| Formula | Space group | Theory | Theoretical band-gap energy [eV] |
|---|---|---|---|
| tetragonal In₂CuRh | P4/mmm | r²SCAN | 0.00 |